r2SCAN+U run on BaTbCuO5B [#100] finished: shear modulus = 66 GPa, Young's modulus of elasticity = 167 GPa